| formula | symmetry | case | theory | result |
|---|---|---|---|---|
| cubic perovskite BaNbO$_3$ | Pm$\bar{3}$m | rhodium-for-niobium substitution (Rh$_\text{Nb}$), 1 in 7 | PBEsol | average DOS within approximately ±0.4 eV of the Fermi level 0.304 states/eV per atom |
| zirconium chromium aluminum carbide ZrCrAlC | P$\bar{6}$m2 | - | optB88-vdW | average DOS within approximately ±0.4 eV of the Fermi level 0.633 states/eV per atom; spin polarization around the Fermi energy 22.65 %; highest spin moment of any atom 1.643 μB |
| La-Ag-In compound La$_2$AgIn$_3$ | P3m1 | neutral lanthanum-site vacancy (V$_\text{La}$) (site 2 of 2), 36-atom cell | HSE06 | average DOS within approximately ±0.4 eV of the Fermi level 0.423 states/eV per atom |
| chromium aluminum boride CrAlB | P2/m | - | r²SCAN | average DOS within approximately ±0.4 eV of the Fermi level 0.570 states/eV per atom |
| scandium rhodium boride ScRh$_3$B$_4$ | P6$_3$/m | - | HSE06 | average DOS within approximately ±0.4 eV of the Fermi level 0.131 states/eV per atom |
| Pt-Cu compound PtCu$_3$ | Pm$\bar{3}$m | rhenium-for-copper substitution (Re$_\text{Cu}$), 1 in 24 | r²SCAN | average DOS within approximately ±0.4 eV of the Fermi level 0.400 states/eV per atom |
| tantalum copper germanide TaCuGe$_2$ | P4/nmm | neutral germanium-on-copper antisite defect (Ge$_\text{Cu}$), 32-atom cell | HSE06 | average DOS within approximately ±0.4 eV of the Fermi level 0.278 states/eV per atom |
| lanthanum aluminum indium oxide La$_4$AlInO | I4mm | - | r2SCAN+D3(BJ) | average DOS within approximately ±0.4 eV of the Fermi level 0.742 states/eV per atom; enthalpy of mixing ΔH$_{mix}$ from the I4/mmm end members La$_4$Al$_2$O and La$_4$In$_2$O -3.947 meV/atom |